CsK2Br3 (#71) by DD-r²SCANH -> theoretical energy band gap 7.5 eV
I8BrCl3 (P1), -2.25% biaxial strain in the (100) plane by HSE06+D3(BJ) -> theoretical energy band gap 2.3 eV
Y2HfTi3Ir4 (#21) by hybrid DFT (HSE06) -> theoretical energy band gap 0.0 eV
SrMgAsO4F (C2/c), on the lattice of CaMgAsO4F by MGGAC -> theoretical energy band gap 5.8 eV
ZrRuCoP2 (#119) by PBEsol+DMFT -> theoretical energy band gap 0.0 eV
RbLiSnCl6 (P312), +1.6% biaxial strain in the (0001) plane by DFT-PBEsol -> theoretical energy band gap 3.0 eV
Rb2CdFCl3 (#71) by hybrid DFT (HSE06) -> theoretical energy band gap 4.9 eV
As2Se3 (#12), -1.5% uniaxial strain along [100] by HSE06+D3(BJ) -> theoretical energy band gap 0.9 eV [experiment: unstrained As2Se3 (amorphous): optical gap = 1.73 eV (300 K, bulk glass)]